Task: estimate the PET-OMAD-S (machine-learned potential) result for W2C (Pnnm).
Answer: relative energy E_rel (reference: P-31m structure) -5.65 meV per atom